Within ωB97M-V//r2SCAN+rVV10, tBuOH adsorbed on bare monoclinic HfO2(-111) (coverage 0.76 per nm², reacted: split into C4H9O (on Hf) and H (on O), 1 O-H bond opened) (remark: other products may be lower) is found to have an energy change on reactive adsorption of the gas-phase molecule (negative if exothermic) of -2.06 eV.
The point defect S_O in IGZO [No. 10] (Ga and Zn ordered in rows, charge 0, on the O site with 1 Ga at 1.94 Å and 3 In at 2.21 to 2.23 Å, atom: O with 2 Ga at 1.92 to 1.93 Å and 2 Zn at 2.03 Å, 4.2 Å from the defect) was studied in HSE06 ΔSCF on r2SCAN geometries (remark: such values missed their lab check), where its O 1s XPS chemical shift vs. the equivalent site in the defect-free crystal equals 0.28 eV and its O 1s core-level shift with respect to the site-averaged pristine bulk value equals 0.34 eV.
Within rev-vdW-DF2, Si₂H₆(ads) → 2 SiH₃(ads) on Mo₅Si₃(110) with Si termination (remark: this method missed its lab check; it probably has a faster way to split; a reactant or product has no intact minimum) is found to have an ETS relative to the gas-phase reactant of -1.05 eV.
Within PBEsol, the band of the Si-H stretch of SiH bonded to Ge and two Si (one mode per cell) at the reacting site after the step GeH3* → GeH* + H2(g) (at two bonded surface atoms (Ge-GeH3 and Ge-H)) on otherwise hydrogen-covered silicon (110) face (1.3 nm² cell) (remark: not checked against measurements; the product may have lower forms) is found to have an IR band intensity per simulation cell (electric field along the surface normal) of 2.6 km/mol.